Simulation summary

Ba3Ta5O15 (P4/mbm) / r2SCAN / total magnetic moment per atom 0.00 μB per atom
CaGd₂O₄ (Fd3̄m) / r2SCAN / total magnetic moment per atom 0.00 μB per atom
AlFeHf (Cmcm) / r2SCAN / total magnetic moment per atom 0.00 μB per atom
F₆SnTi (Fm3̄m) / r2SCAN / total magnetic moment per atom 0.00 μB per atom
antifluorite dimagnesium carbide / r2SCAN / total magnetic moment per atom 0.00 μB per atom
beta-CoGa / r2SCAN / total magnetic moment per atom 0.00 μB per atom
CsNaS (P4/nmm) / r2SCAN / total magnetic moment per atom 0.00 μB per atom
Ba3ZnO4 (R-3c) / r2SCAN / total magnetic moment per atom 0.00 μB per atom
MoNbO₄ (Cmmm) / r2SCAN / total magnetic moment per atom 0.00 μB per atom
GeMn₂Ni₅ (P4/mmm) / r2SCAN / total magnetic moment per atom 0.04 μB per atom
LaO₆RuSr₂ (R3̄) / r2SCAN / total magnetic moment per atom 0.00 μB per atom
CaClInO₂ (C2/m) / r2SCAN / total magnetic moment per atom 0.00 μB per atom
CuGeZr₄ (P4/mcc) / r2SCAN / total magnetic moment per atom 0.00 μB per atom
high-temperature clinoenstatite (magnesium metasilicate) / r2SCAN / total magnetic moment per atom 0.00 μB per atom
As₂Hg (P3̄m1) / r2SCAN / total magnetic moment per atom 0.00 μB per atom
LiSe₂Sn (Cm) / r2SCAN+rVV10 / total magnetic moment per atom 0.00 μB per atom